DFT results

Crystal & Space group & System & Functional & Remark & Result \\
\hline
butanal adsorbed on bare Co(0001) & - & coverage 1.19 per nm², intact & r2SCAN+rVV10 & - & surface deformation energy 0.14 eV; distortion energy of the adsorbate, E$_{dist}$,ads 1.37 eV; interaction energy of the deformed adsorbate and surface -2.86 eV; nonlocal correlation contribution to the adsorption energy (dispersion) -0.42 eV \\
monoclinic HfO2 & P21/c & interstitial Ru & HSE06 & a lower state may be missing; this method missed its lab check & highest thermodynamically stable charge state 4 e; lowest value of q among the stable charge states -2 e \\